Calculated properties

- bare amorphous Al2O3, ligand transfer O* + COCl2 → O-COCl* + Cl*, which hands Cl to a top Al atom (originally bonded to 3 O), 1.11 nm² cell: r2SCAN+rVV10 (remark: one patch of a glass that a learned potential made; the ligand ends on another atom) difference in zero-point vibrational energy between the product and the separated reactants 0.08 eV